formula & case & functional & remark & net N atom uptake per ALD cycle at 100 °C [atoms/nm²] & net Ti atom uptake per ALD cycle at 100 °C [atoms/nm²] & net N atom uptake per ALD cycle at 200 °C [atoms/nm²] & net Ti atom uptake per ALD cycle at 200 °C [atoms/nm²] & net N atom uptake per ALD cycle at 300 °C [atoms/nm²] & net Ti atom uptake per ALD cycle at 300 °C [atoms/nm²] \\
\hline
thermal ALD of TiN on N/Ti-terminated TiN(100) from TiF4, then NH3 & doses: 10 Pa for 2 s then 100 Pa for 10 s, with 5 s purges & a mean-field microkinetic model on RPBE//rev-vdW-DF2 (worse than guessing on published processes) & this model missed its lab check; the model lacks some of a nitride's states, so a lack of growth may be false; no growth of TiN; that may be false, as this functional puts deposition too far uphill & 0.00 & 0.00 & 0.00 & 0.00 & 0.00 & 0.00 \\